According to r2SCAN, NpY2K2O6 (C2/m) has a hole effective mass along the b axis of 12 m0 and a m_h at 2° to [100] of 32 m0. At the r2SCAN level, BaAu3P (Cmcm) shows an electric field gradient V_zz at Ba of -3.01 ×10²¹ V/m², a Ba quadrupolar asymmetry parameter η_Q of 0.07, a magnitude of C_Q(Ba) of 17.2 MHz, a position of the highest-frequency peak in the barium NQR spectrum of 8.60 MHz, an electric field gradient V_zz at P of 2.31 ×10²¹ V/m² and a P quadrupolar asymmetry parameter η_Q of 0.69. When AlP3O9 (Cc) is measured, the density is 2.9 g/cm³ (monoclinic, single crystal, direct density measurement). According to r2SCAN, C-type AlP3O9 (Cc) has a G-modulus of 65.3 GPa, a Young modulus of 149 GPa, a Poisson ratio of 0.14, a ρ_calc of 2.94 g/cc, a hydrostatic bulk modulus of 68.7 GPa and an A_U of 0.24. At the r2SCAN level, Ga2AuCuLa (Imm2) shows an occupation n_5d per La atom of 2.2, a band center ε_5d − E_F of occupied La states of -2.36 eV, an occupation n_4f per La atom of 0.2, a band center ε_4f − E_F of occupied La states of -1.83 eV, an occupation n_3d per Cu atom of 9.7 and a band center ε_3d − E_F of occupied Cu states of -3.02 eV. According to HSE06, TaSnNiO6 (P42nm) has a maximum magnitude of the atomic-sphere moment μ(Ni) of 0.96 μB. According to r2SCAN, RhCa3C4 (C2/m) has an optical absorption per unit volume of a small spherical particle in water between 400 and 700 nm of 13 μm²/μm³ and an optical absorption per unit volume of a small spherical particle in water between 700 and 1350 nm of 7.0 μm²/μm³. According to r2SCAN, Eu3P3N7 (P2/c) has an effective valence band density of states (300 K) of 1.8e+21 per cm³, an energy separation to the next valence band of the same spin of 0.00 eV and an energy offset to the valence-band maximum of the other spin channel of 2.78 eV. According to r2SCAN, ScTiRh2 (P4/mmm) has a mean interband ε″ (800–2500 nm) of 26. According to r2SCAN+U, Ni3O8 (R-3) has a G-modulus of 75.0 GPa, a Young modulus of 187 GPa, a Poisson ratio of 0.25, a ρ_calc of 4.88 g/cc, a hydrostatic bulk modulus of 123 GPa and an A_U of 0.35. At the r2SCAN level, MgK6H8 (Fm-3m) shows an energy above the ground-state hull of 43 meV per atom, a cohesive energy (E_coh) of 1.98 eV atom⁻¹ and a ρ_calc of 1.40 g/cc. At the r2SCAN+U level, RhFeTl2O6 (R3) shows an occupation n_6s per Tl atom of 0.9, a band center ε_6s − E_F of occupied Tl states of -6.09 eV, an occupation n_6p per Tl atom of 0.7, a band center ε_6p − E_F of occupied Tl states of -4.42 eV, an occupation n_3d per Fe atom of 5.7 and a band center ε_3d − E_F of occupied Fe states of -6.82 eV. According to r2SCAN, NiHfB3 (Cmcm) has a Ni-projected spin moment magnitude from a calculation with spin-orbit coupling of 0.29 μB. At the r2SCAN level, V5CdRb4O15Cl (P4) shows a calculated minimum direct band gap of 2.47 eV. According to r2SCAN+rVV10, CsAgNpS3 (Cmcm) has a DOS effective mass m_d* of the conduction band of 5.9 m0, a conduction-band effective DOS at room temperature of 3.6e+20 per cm³, an energy of the next same-spin conduction band above the lowest conduction band of 0.00 eV, an E_CBM(opposite spin) − E_CBM of 0.82 eV, a hole mass of 2.9 m0 and a density of states effective mass of holes of 4.4 m0. At the r2SCAN level, WGdO4Cl (C2/m) shows a net spin moment of 0.00 μ_B/atom. At the r2SCAN level, Heusler InPd2Lu (Fm-3m) shows an interband contribution to ε_2 at 0.5 eV of 51, an interband contribution to ε_2 at 0.75 eV of 23, an interband contribution to ε_2 at 1 eV of 23, an interband contribution to ε_2 at 1.25 eV of 27, an interband contribution to ε_2 at 1.5 eV of 14 and an interband contribution to ε_2 at 2 eV of 5.1. At the r2SCAN level, Au3Pt2La3 (Cmcm) shows a reflectivity at 450 nm of 44 %, a reflectivity at 550 nm of 43 %, a reflectivity at 633 nm of 45 % and a reflectivity at 650 nm of 46 %. At the r2SCAN level, CaNiPaS4 (P21/m) shows an interband contribution to ε_2 at 0.5 eV of 0.87, an interband contribution to ε_2 at 0.75 eV of 6.7, an interband contribution to ε_2 at 1 eV of 9.1, an interband contribution to ε_2 at 1.25 eV of 9.6, an interband contribution to ε_2 at 1.5 eV of 11 and an interband contribution to ε_2 at 2 eV of 10. At the r2SCAN level, Ag5ZrY4 (P4/mmm) shows a mean Bader atomic volume of yttrium of 17.1 Å^3, a mean Bader atomic volume of zirconium of 17.9 Å^3 and a mean Bader atomic volume of silver of 28.9 Å^3. At the r2SCAN level, NaNO (P21/c) shows a conduction-band effective mass of 6.40 m0. According to r2SCAN+U, CrMg30CuO32 (P4/mmm) has a DOS effective mass m_d* of the conduction band of 12 m0, a conduction-band effective DOS at room temperature of 1.1e+21 per cm³, an energy of the next same-spin conduction band above the lowest conduction band of 0.28 eV, an E_CBM(opposite spin) − E_CBM of 0.79 eV, a density of states effective mass of holes of 11 m0 and an effective valence band density of states (300 K) of 9.8e+20 per cm³. According to r2SCAN, ZnBaB2O5 (C2) has a conduction-band effective mass of 0.53 m0. According to r2SCAN, YZn2Ga2 (I4/mmm) has a bulk elastic modulus of 86 GPa. According to r2SCAN, KLi4Cu3F12 (Im-3) has an occupation n_3p per K atom of 6.0, a band center ε_3p − E_F of occupied K states of -10.54 eV, an occupation n_3d per Cu atom of 8.9, a band center ε_3d − E_F of occupied Cu states of -2.03 eV, an occupation n_2p per F atom of 5.7 and a band center ε_2p − E_F of occupied F states of -3.36 eV. At the r2SCAN+rVV10 level, Zn2Sr2Sb3 (C2/m) shows an elastic stiffness constant C44 of 35.2 GPa, an elastic stiffness constant C55 of 29.1 GPa, an elastic stiffness constant C66 of 20.6 GPa, an elastic stiffness constant C15 of -7.2 GPa, an elastic stiffness constant C25 of 3.4 GPa and an elastic stiffness constant C35 of -4.8 GPa. According to r2SCAN shifted to the HSE06 gap, ZnCsBP2O8 (P-1) has a refractive index n (λ → ∞) of 1.57, an ε_inf of 2.46, a refractive index at 589 nm of 1.58, a long-wavelength birefringence of 0.013, a birefringence (λ = 589 nm) of 0.013 and an Abbe number of 83. At the r2SCAN level, Zn5Pt6Hf (Cmmm) shows a ρλ along the worst axis of 39.3 ×10⁻¹⁶ Ω m². According to r2SCAN+U, Sc2MnO4 (Fd-3m) has an elastic stiffness constant C11 of 224 GPa, an elastic stiffness constant C12 of 124 GPa and an elastic stiffness constant C44 of 84.1 GPa. At the r2SCAN level, ZnMgSi (Pnma) (remark: metallic, and in good metals electrons carry most of the heat) shows a ratio of bulk to shear moduli (K/G) of 2.47, a v_l of 5.56 km/s, a sound velocity v_T (shear mode) of 2.85 km/s, a mean acoustic wave velocity of 3.19 km/s, a Debye temperature (Θ_D) of 371 K and a glass limit of κ_lat of 0.95 W/(m·K). At the r2SCAN level, SrCaMg6 (Amm2) shows a real relative permittivity (n² − k²) at 633 nm of -16 and a dielectric loss factor ε″ at 633 nm wavelength of 7.7. According to r2SCAN, Al2CaSiN4 (Pmn21) has a shortest Si–N distance of 1.73 angstrom, a shortest Al–N distance of 1.87 angstrom and a shortest Ca–N distance of 2.27 angstrom. According to r2SCAN, GaAu2LaSi (P4/nmm) has an average La Bader charge of 1.64 e, an average Au Bader charge of -1.15 e, an average Ga Bader charge of 0.33 e and an average Si Bader charge of 0.33 e.